With r2SCAN, we obtain for BCT-zinc oxide a net magnetization of 0.00 Bohr magnetons per atom. As measured, ZnO (P63mc) has a saturation moment per atom of 0.0045 μB (298 K, defect-induced magnetism, 480 nm thick film, maximum versus thickness; bulk is diamagnetic, SQUID magnetometry).

With r2SCAN, we obtain for SrZnSb3 (Pbcm) an atomic volume of 28.4 A^3/atom.

With r2SCAN, we obtain for Co3NiSi8 (Pm-3m) a calculated E_gap of 0.00 eV.

Calculations on Ti4VMoC3N3 (P63mc) with r2SCAN yield a B0 of 305 GPa.

Calculations on the (011) face of LiTaNb2N4 (Pmma) with r2SCAN yield a workfunction of 3.58 eV.

Calculations on LiCuS (P63/mmc) with r2SCAN yield a ρ of 3.84 g/cc, a signed distance to the hull of all other phases (positive above) of 67 meV atom⁻¹ and an energy of cohesion of 3.60 eV atom⁻¹.

With r2SCAN, we obtain for Ti3Ru2Os2Sb2 (R-3m) a B0 of 55 GPa.

Calculations on Cu3Zn2O5 (C2) with PET-OMat, harmonic, on a structure that the potential relaxed and DFT didn't yield a lowest Γ-point optical phonon frequency from a machine-learned potential (negative if imaginary) of 20 cm^-1, an ω_max(Γ) (MLIP, no LO-TO splitting) of 566 cm^-1, a minimum phonon frequency over cell-doubling q-points with a machine-learned interatomic potential (negative values denote imaginary frequencies) of 10 cm^-1, a MLIP minimum phonon frequency ω_min (negative if imaginary, otherwise 0) of 0 cm^-1, a maximum phonon frequency (machine-learning potential) of 612 cm^-1 and a first moment of the normalised phonon DOS from a machine-learned potential of 295 cm^-1.

With r2SCAN, we obtain for Ba3ScRhBi4 (P21/m) an atomic volume of 35.8 A^3/atom.

Calculations on Li2MnS2 (I4/mmm) with r2SCAN+rVV10 yield an atomic volume of 25.2 A^3/atom.

Calculations on alumina (P-1) with r2SCAN yield a calculated minimum direct band gap of 6.15 eV. Measurements on Al2O3 (α, R-3c) find a band gap of 8.7 eV (single crystal).

Calculations on SmAuAl3 (I4mm) (temperature: melting, phases: both) with ab initio molecular dynamics (r2SCAN, at a learned potential's melting point) (remark: with its light atoms made heavier) yield an AIMD mean atomic diffusivity in the liquid at the calculated Tm of 2.5 10⁻⁵ cm²/s.